Calculated properties

When hexagonal lithium closo-decaborate (Li₂B₁₀H₁₀) (P6₄22, hexagonal) is calculated with r²SCAN, the bulk over shear modulus is 2.12, the longitudinal sound speed is 5.32 km/s, the transverse sound speed is 2.87 km/s, the mean sound speed is 3.20 km/s, the Debye temperature is 449 K and the minimum lattice thermal conductivity is 1.4 W/(m K).
We ran r²SCAN+rVV10 on monoclinic C₁₆H₁₄BaO₈ (C2/c, monoclinic) and found that its bulk over shear modulus is 2.10, its longitudinal sound speed is 3.47 km/s, its transverse sound speed is 1.87 km/s, its mean sound speed is 2.09 km/s, its Debye temperature is 285 K and its minimum lattice thermal conductivity is 0.84 W/(m K).
We ran r²SCAN on hexagonal Cu₂Ir₃Sr (P6/mmm, hexagonal) (remark: metallic, and in good metals electrons carry most of the heat) and found that its bulk over shear modulus is 2.54, its longitudinal sound speed is 4.46 km/s, its transverse sound speed is 2.27 km/s, its mean sound speed is 2.54 km/s, its Debye temperature is 296 K and its minimum lattice thermal conductivity is 0.76 W/(m K).
When orthorhombic In₂ZnMg₈ (Immm, orthorhombic) is calculated with r²SCAN (remark: metallic, and in good metals electrons carry most of the heat), the bulk over shear modulus is 2.24, the longitudinal sound speed is 4.56 km/s, the transverse sound speed is 2.41 km/s, the mean sound speed is 2.69 km/s, the Debye temperature is 287 K and the minimum lattice thermal conductivity is 0.67 W/(m K).
When tetragonal Ru₅V₄Hf (P4/mmm, tetragonal) is calculated with r²SCAN (remark: metallic, and in good metals electrons carry most of the heat), the bulk over shear modulus is 2.75, the longitudinal sound speed is 5.82 km/s, the transverse sound speed is 2.88 km/s, the mean sound speed is 3.23 km/s, the Debye temperature is 398 K and the minimum lattice thermal conductivity is 1.1 W/(m K).
When UO2(H3PO2)(H2PO2)2 (P212121) is calculated with r²SCAN, the bulk over shear modulus is 1.50, the longitudinal sound speed is 3.00 km/s, the transverse sound speed is 1.78 km/s, the mean sound speed is 1.97 km/s, the Debye temperature is 257 K and the minimum lattice thermal conductivity is 0.70 W/(m K).
When tetragonal CuRhMnMg (I4̄m2, tetragonal) is calculated with r²SCAN (remark: metallic, and in good metals electrons carry most of the heat), the bulk over shear modulus is 2.46, the longitudinal sound speed is 5.12 km/s, the transverse sound speed is 2.63 km/s, the mean sound speed is 2.94 km/s, the Debye temperature is 363 K and the minimum lattice thermal conductivity is 0.99 W/(m K).
When tetragonal InCo₄La₂Ge₃ (P4̄m2, tetragonal) is calculated with r²SCAN (remark: metallic, and in good metals electrons carry most of the heat), the bulk over shear modulus is 1.69, the longitudinal sound speed is 4.52 km/s, the transverse sound speed is 2.60 km/s, the mean sound speed is 2.88 km/s, the Debye temperature is 325 K and the minimum lattice thermal conductivity is 0.78 W/(m K).
When La2Zn6Si3 (P-62m) is calculated with r²SCAN (remark: metallic, and in good metals electrons carry most of the heat), the bulk over shear modulus is 1.39, the longitudinal sound speed is 5.26 km/s, the transverse sound speed is 3.19 km/s, the mean sound speed is 3.52 km/s, the Debye temperature is 396 K and the minimum lattice thermal conductivity is 0.92 W/(m K).
When trigonal Ir₂SrP₂ (P3₂21, trigonal) is calculated with r²SCAN, the bulk over shear modulus is 2.43, the longitudinal sound speed is 4.81 km/s, the transverse sound speed is 2.48 km/s, the mean sound speed is 2.78 km/s, the Debye temperature is 312 K and the minimum lattice thermal conductivity is 0.77 W/(m K).
We ran r²SCAN on monoclinic PdY₆Se₂S₃ (C2/m, monoclinic) (remark: metallic, and in good metals electrons carry most of the heat) and found that its bulk over shear modulus is 1.89, its longitudinal sound speed is 5.13 km/s, its transverse sound speed is 2.86 km/s, its mean sound speed is 3.18 km/s, its Debye temperature is 335 K and its minimum lattice thermal conductivity is 0.75 W/(m K).
When monoclinic TiK₂S₃ (C2/c, monoclinic) is calculated with r²SCAN+rVV10, the bulk over shear modulus is 2.48, the longitudinal sound speed is 4.46 km/s, the transverse sound speed is 2.29 km/s, the mean sound speed is 2.56 km/s, the Debye temperature is 258 K and the minimum lattice thermal conductivity is 0.57 W/(m K).